Calculated properties

G0W0@ωB97X-D3(BJ)//ωB97X-D3(BJ) predicts that gaseous CH2I (name: iodomethyl radical) (remark: not checked against measurements) has a BE of occupied level 1 (levels counted from the highest, degeneracies grouped) of 8.5 eV, a BE of occupied level 2 (levels counted from the highest, degeneracies grouped) of 10.0 eV, a BE of occupied level 3 (levels counted from the highest, degeneracies grouped) of 10.4 eV, a BE of occupied level 4 (levels counted from the highest, degeneracies grouped) of 11.6 eV, a BE of occupied level 5 (levels counted from the highest, degeneracies grouped) of 13.1 eV and a BE of occupied level 6 (levels counted from the highest, degeneracies grouped) of 13.4 eV.
DFT (r2SCAN) predicts that an In atom (bonded to 5 O; 3.18 Å from the defect) at interstitial H (charge +1; as a hydroxyl; nearest metals Zn at 2.4 Å, Zn at 2.5 Å, Zn at 2.5 Å, Zn at 2.7 Å and In at 3.2 Å) in amorphous mixed oxide of indium, gallium and zinc in the atomic proportions 1:1:4 (remark: such values missed their lab check, which had only other elements; a learned potential made the glass) has a ¹¹⁵In quadrupolar coupling constant C_Q of 255 MHz and an asymmetry parameter η of the electric field gradient tensor of 0.50.
DFT (r2SCAN) predicts that a silicon–magnesium defect pair (Si_Ga–Mg_Ga) in monoclinic Ga2O3 (charge 0, on the Ga site with 6 O at 1.94 to 2.07 Å and the Ga site with 4 O at 1.84 to 1.87 Å) (remark: such values missed their lab check, which had only other elements) has an initial-state Ga 2p core-level binding-energy shift relative to the perfect crystal (single atom 2.7 Å from the defect center, lower value of the 2 inequivalent sites at that distance) of -0.03 eV, an initial-state Ga 2p core-level binding energy shift relative to the pristine crystal for an atom 2.7 Å from the defect center (higher value of 2 inequivalent site types at that distance) of 0.18 eV, an initial-state chemical shift of the gallium 2p binding energy for one atom 4.0 Å from the centre of the defect, referenced to the perfect lattice of 0.29 eV, an initial-state chemical shift of the gallium 2p binding energy for one atom 4.1 Å from the centre of the defect, referenced to the perfect lattice of -0.26 eV and an initial-state chemical shift of the gallium 2p binding energy for one atom 4.6 Å from the centre of the defect, referenced to the perfect lattice of -0.21 eV.
DFT (r2SCAN) gives Zr at the Σ11 (113)[1-10] symmetric tilt grain boundary in fcc Rh (substituting on the most open Rh site, one solute atom per 0.84 nm²) (remark: this method missed its lab check) a dopant or impurity segregation energy, bulk Rh substitutional site as zero (negative if trapped) of -0.28 eV.
DFT (r2SCAN) gives boron diffusing interstitially in tetragonal MoSi2 (I4/mmm, No. 139) (remark: not checked against measurements) a diffusion barrier along [001] without ZPE correction of 2.41 eV and a [001] migration barrier ΔE_mig including zero-point vibrational energy (ZPVE) of 2.38 eV.
RPBE on r²SCAN+rVV10 geometries gives the Pt(110)/HfO2(100)/Pt(110) heterostructure in short circuit with HfO2 in the P42/nmc phase (8 cation planes thick, clamped to the polar phase's lattice, pseudocubic indices, fourfold axis in the plane along the polar phase's long axis, fcc Pt strained to fit the film, abrupt single-domain model) (remark: not checked against measurements; the electrode is strained by up to 6.2%; the film didn't stay uniform, so its phase and any polarization are only the starting ones; an electrode reconstructed; an electrode reconstructed in the reference capacitor) a ΔE vs. the same capacitor with a polar film of 43 meV per formula unit.
r²SCAN ΔSCF gives a Mo atom (bonded to 1 O at 2.08 Å, 1 H at 2.13 Å and 6 Mo at 2.58 to 3.20 Å; bonded to the added H; in the electrode's outer plane) at H on O's site (1.0 Å outside the electrode's outer plane) in a stack of amorphous Al2O3 between Mo(110) electrodes with 6.2 more O per nm² (remark: atoms' shifts narrowly missed their lab check; one small model of the interface; the stack has a lower, rebuilt form) a Mo 3d5/2 BE (vs. E_F, calibrated to one measured line) of 228.10 eV and a Mo 3d binding energy shift with respect to the average peak position within the electrode without the defect of 0.03 eV.
transition-state theory on PBEsol predicts that a single Mo atom adsorbed at the B step edge (triangular microfacet) of Pd(111) (remark: the same calculation in r2SCAN+rVV10 missed its lab check on barriers; the adatom is metastable, as it's lower once it enters or rearranges the surface; a lower route may have been missed; the program warned about an electronic state; functionals disagree on its spin; the prefactor is assumed, and may be tenfold off) has a single-path rate of adatom descent at the step via atomic exchange at 25 °C of 1.7e+10 s⁻¹, a single-path rate of adatom descent at the step via atomic exchange at 100 °C of 5.2e+10 s⁻¹ and a single-path rate of adatom descent at the step via atomic exchange at 250 °C of 1.9e+11 s⁻¹.
DFT (PBEsol) gives zinc blende Zn0.67Mg0.33O with Al on 8.33% of the cation sites and compensating vacancies on 4.17% of the cation sites (stress-free, one quasi-random Zn26Mg16Al4O48 cell) (remark: the same calculation in HSE06 missed its lab check) a computed band-gap energy (counting any defect levels) of 1.2 eV.
PBEsol on HSE06 geometries gives F on O's site next to F on O's site in monoclinic ZrO2 (P21/c) (charge +1, spin 1/2, on the O site with 3 Zr at a mean 2.09 Å and the O site with 3 Zr at a mean 2.09 Å, about C1 symmetry, nucleus: F with 3 Zr at 2.15 to 2.29 Å, part of the defect, 2.21 Å from the atom with the most spin) (remark: in a test radical the isotropic part was over 25% off the all-electron value) an isotropic part of the fluorine-19 hyperfine coupling of -1.65 MHz and a ¹⁹F dipolar hyperfine coupling T (A∥ = A_iso + 2T) of 17.6 MHz.
rev-vdW-DF2 gives an ordered monolayer of the thiol C11H25NS (R-SH → RS* + H*, R = 11-aminoundecyl, H* on a surface anion) on uncoated rutile-phase SnO2(110) (4.66 molecules per nm², 2 per cell) (remark: this kind of calculation missed its lab check; sensitive to the slab's thickness; such tilts were far too large) an average inclination of the tails to the substrate normal of 30.5 deg.
r²SCAN+rVV10 predicts that the reaction O-AlEt2* + H2O → O-AlEt(OH)* + C2H6 (co-reactant's ligand exchange; following O-H* + AlEt3 → O-AlEt2* + C2H6; the grafted Al is bonded to two O of the surface) on hydroxylated monoclinic HfO2(001), with 7.6 bridging OH per nm² (1.06 nm² cell) (remark: charges from the smooth valence density) has a Bader partial charge q of the Al reaction center in the transition state of 2.38 e, a Bader partial charge q of the C reaction center in the transition state of -0.54 e, a Bader partial charge q of the O reaction center in the transition state of -1.31 e and a Bader partial charge q of the H reaction center in the transition state of 0.37 e.
ωB97X-D3(BJ) gives the transition state of the gas-phase reaction Hf(CH3O)(MeCp)2(CH3) + cyclo[CH2SiH2CH2SiH2] → Hf(CH2SiH2CH2SiH2OCH3)(MeCp)2(CH3) (singlet path; second reactant: a molecular model of a carbosilane ring of two Si; surface modeled: a low-k organosilicate) an abs(ν_imag) of 37 1/cm, a hafnium–hydrogen interatomic distance for the additional bond joining the reactants of 2.30 Å, a Mayer bond index of the additional Hf–H bond joining the two reactants of 0.12 and a Hirshfeld partial charge summed over the first reactant's atoms of 0.20 e.
r²SCAN+rVV10 predicts that the band of the rock of CH3 bonded to N (mixed with the antisymmetric N-C stretch of CH3 bonded to N; the 3rd highest in wavenumber of 3 such; 2 modes per cell) at the reacting site before the step SiMe3* → SiMe2* + Me* (earlier: SiMe3(NMe2) dissociates at its bond to NMe2) on bare Ru(0001) (1.0 nm² cell) (remark: such values missed their lab check in r2SCAN+rVV10) has an intensity-weighted mean harmonic frequency of 1053 1/cm and an ω_harm (D in place of H) of 816 1/cm.
HISS predicts that a Ga DB (As_3 back-bonds) with added F near the HfO2/GaAs(110) interface (0.9 Å into the GaAs from interface 1, the upper (110) face of GaAs against HfO2) (remark: one site in one model; the site was built around H, so may be tight; a lower structure may be missing; the passivant also bonds to other atoms; not checked against measurements) has a passivation reaction energy E_r (products minus reactants) using F2 molecules as the reference, with the Fermi level halfway between the GaAs band edges of -4.95 eV and a passivation ΔE (exothermic negative) for reaction with HF giving off 1/2 H2, Fermi level at gap center of GaAs of -1.91 eV.
LDA on PBEsol geometries predicts that randomly distributed F_Co substitutional defects in cubic CoSi2 (Fm-3m, No. 225) (2.9 per 100 lattice sites, or 9% of the Co sites) (remark: many defects may have changed form on relaxing; not fully relaxed) has a g(E_F), electronic density of states per atom at the Fermi level of 0.28 states/(eV atom).
a mean-field microkinetic model on RPBE//rev-vdW-DF2 (worse than guessing on published processes) predicts that thermal ALD of ScSi on Sc/Si-terminated ScSi(010) (axes c < a < b) from Sc(acac)3, then SiH3Cl (doses: 10 Pa for 2 s then 100 Pa for 10 s, with 5 s purges, acac: acetylacetonate) (remark: this model missed its lab check; the model has no silicide that is richer in Si; the precursor already loosens a ligand as it lands; the model has no sink for the precursor's carbon, so any that stays limits growth; no growth of ScSi, with solid SiC favoured; that may be false, as this functional puts deposition too far uphill) has a net growth per cycle (GPC) of Sc at 100 °C of 0.00 atoms/nm², a net growth per cycle (GPC) of Sc at 200 °C of 0.00 atoms/nm² and a net growth per cycle (GPC) of Sc at 400 °C of 0.00 atoms/nm².
dielectric-dependent range-separated hybrid r²SCAN gives freestanding 1T-PtSe2 monolayer with one S adatom a q at E_F = E_VBM + E_g/2 of 0.00 e and a one and only stable charge state of 0.00 e.
PBEsol ΔSCF on r²SCAN geometries gives Al on La's site next to Zr on La's site in hexagonal La2O3 (P-3m1) (charge -1, atom: O with 1 Al at 1.77 Å, 1 Zr at 2.38 Å and 2 La at 2.48 to 2.49 Å, 1.8 Å from the defect) (remark: such values missed their lab check) an oxygen 1s core-electron binding energy minus its value at the same site in the defect-free lattice of 0.43 eV and an O 1s XPS chemical shift vs. the mean of all oxygen sites in the defect-free crystal of 0.56 eV.
hybrid DFT (HSE06) gives Cu on Ge's site in rutile GeO2 (P42/mnm) (charge 0, spin 3/2, about Cs symmetry, nucleus: O with 2 Ge at 1.84 to 1.86 Å and 1 Cu at 1.90 Å, 1.9 Å from the atom with the most spin) a ¹⁷O HFC principal value A_ii (lowest in magnitude) of -13.3 MHz, a principal component of A(¹⁷O) with the second-largest magnitude of -13.4 MHz, a ¹⁷O A-tensor eigenvalue of largest magnitude of -44.5 MHz and a core-polarisation term of the isotropic ¹⁷O HFCC of 8.19 MHz.
DFT-LDA gives a cell of 16 ZnO formula units in the NaCl structure with 1 Be substituting for Zn (stress-free, space group R3m, pseudocubic axes a ≤ b ≤ c) (remark: not checked against measurements) an a-axis length of 4.208 Å, a unit-cell edge length b of 4.208 Å, a cell length c of 4.208 Å, a V_cell/Z of 18.63 Å³ and a greatest deviation of any interaxial angle from 90° of 0.3 deg.
DFT (r2SCAN) predicts that heavily doped AlP (F-43m) with 1.56% substitution of Al by Zn ([Zn] = 3.8×10²⁰ cm⁻³) (periodic array of neutral dopants, at the undoped r2SCAN lattice) (remark: not checked against measurements) has a change in the Fermi level's distance below the VBM on including SOC (rigid bands of the undoped host holding as many holes) of 0.019 eV.
rev-vdW-DF2 gives AlCl4* → AlCl3* + Cl*, Al/Cu-terminated η2-CuAl(001), axes b < c < a an aluminum-chlorine distance in the activated complex (bond being broken) of 3.00 Å, a magnitude of the TS imaginary frequency with the slab atoms held fixed of 41 1/cm, a q_Bader(ads) at the TS of -1.24 e and a ΔZPE‡ (forward) of -0.01 eV.
DD-PBE0 on HSE06 geometries gives gallium-site gold (Au_Ga) in wurtzite GaN (charge +1, spin 3/2, about C3v symmetry, nucleus: Ga with 4 N at 1.93 to 1.95 Å, 3.24 Å from the atom with the most spin, mean of 6 alike) a ⁶⁹Ga quadrupole coupling constant of 10.1 MHz and a Voronoi spin population of the atom of 0.003 electrons.